{"compound": "amorphous oxide of Ga and Zn in the atomic ratio 1:1", "system": "O atom (neighbours Ga at 1.83 Å (which has 4 O), Ga at 1.83 Å (4 O), Zn at 2.05 Å (5 O)), defect-free, quenched sample 1, 1 eV broadening, energy scale calibrated to ZnO's measured peak", "method": "r²SCAN with a full core hole", "remark": "not checked against measurements; a learned potential made the glass", "O K-edge σ_abs at peak 1 of 3 [Mb]": 1.18, "oxygen K-edge photoabsorption cross section at peak 2 of 3 [Mb]": 0.80, "maximum cross-section of the 3rd of 3 peaks in the O K-edge absorption spectrum [Mb]": 0.58}
{"compound": "anatase TiO₂:In,F (1 In replacing Ti, 1 F replacing O, 16-formula-unit cell)", "system": "lowest arrangement found, stress-free, space group Pmm2, the ideal anatase cell's axes a ≤ b", "method": "LDA", "remark": "the same calculation in r2SCAN+rVV10 missed its lab check", "frequency of the soft mode polarized along a [1/cm]": 248, "soft-mode frequency along the b axis [1/cm]": 91, "soft-mode frequency along the c axis [1/cm]": 299, "fraction of the a-axis ionic permittivity due to the soft mode": 0.56, "soft-mode fraction of the ionic dielectric constant along b": 0.11, "soft-mode fraction of the ionic dielectric constant along c": 0.11}
{"compound": "gaseous Cu(HCOO)(dmap)", "system": "dmap: 1-dimethylamino-2-propoxide", "method": "ωB97M-V//ωB97X-D3(BJ)", "multiplicity of the most stable spin state": 2}
{"compound": "trigonal yttrium oxyfluoride", "system": "Ni_Y", "method": "r²SCAN with HSE06 band edges", "remark": "a further charge may be stable; the carriers may be the host's own; a charge may not be stable; this method missed its lab check", "most positive stable charge state [e]": 2, "minimum stable charge state [e]": -3}
{"compound": "amorphous HfO2 with 6.7 OH per nm²", "system": "Cl atom (bonded to Hf of the surface) of reacted SiMeCl3 (split into CH3Cl2Si (on O) and Cl (on Hf)), coverage 0.84 per nm²", "method": "HSE06 ΔSCF on r²SCAN+rVV10 geometries", "remark": "its lab check passed, but had no case like this; one small patch, and a learned potential made the glass; other products may be lower", "Cl 2p3/2 BE (vs. E_vac of the adsorbate-free surface, one-point calibration to experiment) [eV]": 202.13}
{"compound": "amorphous Al₂O₃ with 7.2 OH groups/nm²", "system": "Ru atom (in a molecule with no bond to the surface; bonded to 7 C) of intact adsorbed tricarbonyl(1,3-cyclohexadiene)ruthenium, coverage 0.90 per nm²", "method": "PBEsol ΔSCF on r²SCAN+rVV10 geometries", "remark": "its lab check passed, but had no case like this; one small patch, and a learned potential made the glass; the surface is metastable, as it has a lower form; its calibration, in a metal, may not carry over; less sure for a transition metal in a compound", "Ru 3d5/2 BE (vs. E_vac of the adsorbate-free surface, one-point calibration to experiment) [eV]": 286.99}
{"compound": "Si diffusion along the symmetrical [11̄0] tilt boundary (Σ = 3, (112) boundary plane) in body-centred cubic Mo", "method": "r2SCAN", "remark": "this method missed its lab check", "ΔE for moving the solute from its most stable bulk Mo site to the segregation site (negative = downhill) [eV]": -0.19}
{"compound": "Nb self-diffusion along the Σ5 (310)[001] symmetric tilt grain boundary in bcc Nb", "method": "RPBE", "remark": "the same calculation in r2SCAN missed its lab check; may depend on the cell's width", "Em^SIA along [13̄0] for Nb [eV]": 1.08}
{"compound": "MgO", "space_group": "Fm-3m", "system": "Ga on Mg's site next to Ga on Mg's site, charge 0, atom: O with 4 Mg at 1.96 to 2.23 Å and 2 Ga at 2.00 to 2.39 Å, 2.0 Å from the defect", "method": "r²SCAN ΔSCF", "remark": "such values missed their lab check", "ΔBE(O 1s) vs. defect-free bulk [eV]": -0.52, "initial-state O 1s binding-energy shift with respect to the pristine crystal [eV]": 0.12, "core-hole screening component of the oxygen 1s XPS chemical shift vs. the defect-free crystal [eV]": -0.64}
{"compound": "SiHI₂_ad → SiI₂_ad + H_ad on the (010) facet of ScSi terminated by both Sc and Si (axis lengths c < a < b)", "method": "harmonic transition-state theory on r²SCAN+rVV10//rev-vdW-DF2", "remark": "the same calculation in rev-vdW-DF2 missed its lab check on barriers; only an estimate, as no saddle converged; a reactant or product has no intact minimum; further bonds break past the saddle", "log10 of the forward rate constant in s⁻¹ at 200 °C": 9.8, "log10 of the forward rate constant in s⁻¹ at 300 °C": 10.4, "log10 of the forward rate constant in s⁻¹ at 400 °C": 10.9}
{"compound": "free-standing (111) slab of polar orthorhombic (Pca21) ZrO₂ with 5 cation layers", "system": "polar axis c, with 1 × (O added as a peroxide) on each face per 46 Å² cell", "method": "PBEsol on r²SCAN+rVV10 geometries", "remark": "not checked against measurements; includes the effect of the field from its faces' net charge; it may have no barrier to the lower form; only metastable", "energy change on O₂ uptake by the bare film to form peroxide, per oxygen atom added (negative if favored) [eV]": 0.092}
{"compound": "bare Pt(111)", "system": "Si atom (in Cl3Si; bonded to 3 Cl, and to Pt of the surface) of reacted Si2Cl6 (split into Cl3Si (on Pt), Cl2Si (on Pt) and Cl (on Pt)), coverage 0.94 per nm²", "method": "PBEsol ΔSCF on r²SCAN+rVV10 geometries", "remark": "its lab check passed, but had no case like this; other products may be lower", "Si 2p3/2 binding energy (referenced to the Fermi level, calibrated to one measured line) [eV]": 101.39}
{"compound": "sulfur-vacancy–fluorine complex near the interface of amorphous-Al₂O₃-capped monolayer MoS₂", "system": "1.5 Å into the monolayer MoS2 from interface 1", "method": "HSE06+D3(BJ)", "remark": "one site in one model; not checked against measurements", "energy of the passivation reaction with F₂ molecules as the atom reservoir, Fermi level at the mid-gap of monolayer MoS₂, exothermic < 0 [eV]": -3.70, "passivation reaction energy (negative if exothermic) from HF, releasing 1/2 H2 (Fermi level at mid-gap of monolayer MoS2) [eV]": -0.79}
{"compound": "Ta₂N (ditantalum nitride)", "space_group": "P3̄1m", "system": "helium trapped by the nitrogen vacancy, the lowest of the inequivalent N sites, He next to 3 Ta", "method": "r²SCAN+rVV10 on rescaled r²SCAN geometries", "remark": "not checked against measurements", "binding energy of interstitial helium to the vacancy excluding ZPE (positive for attraction) [eV]": 1.16, "energy released when the vacancy captures an interstitial He atom (positive if exothermic, with r²SCAN zero-point correction) [eV]": 1.15}
{"compound": "α-cristobalite SiO₂(101) terminated by 4.9 non-geminal single silanol groups per nm²", "system": "reaction O-SiH2Me* + O3 → O-SiHMe(OOOH)* (oxidant's insertion; following O-H* + SiH3Me → O-SiH2Me* + H2; the grafted Si is bonded to one O of the surface), 1.63 nm² cell", "method": "transition-state theory on HSE06-D3(BJ)//r²SCAN+rVV10", "remark": "not checked against measurements; one determinant describes ozone poorly", "log10 of the reaction rate per free site in s⁻¹ from the gas at 1 Torr and 100 °C": 0.5, "log10 of the reaction rate per free site in s⁻¹ from the gas at 1 Torr and 200 °C": 0.7, "log10 of the reaction rate per free site in s⁻¹ from the gas at 1 Torr and 300 °C": 0.8, "log10 of the reaction rate per free site in s⁻¹ from the gas at 1 Torr and 400 °C": 0.9, "lg(k/s⁻¹), adsorbed state → TS, at 100 °C": 7.7, "lg(k/s⁻¹), adsorbed state → TS, at 200 °C": 8.4}
{"compound": "amorphous oxide of In and Ga in the atomic ratio 1:5", "system": "O atom (bonded to 2 In and 2 Ga; 2.89 Å from the defect) at an O vacancy holding one H (charge +1; as H on metal; the missing O was bonded to 1 In and 2 Ga; nearest metals Ga at 1.7 Å, In at 2.1 Å, Ga at 2.3 Å, Ga at 3.2 Å and Ga at 3.4 Å)", "method": "r2SCAN", "remark": "not checked against measurements; a learned potential made the glass; without the cell's charged background, about 0.2 eV higher per unit of positive charge; with the core hole its sign may differ", "O 1s binding energy shift without final-state effects, relative to the O average in the defect-free film [eV]": 0.50, "O 1s binding energy shift in the initial-state approximation, relative to the same atom without the defect [eV]": 0.06}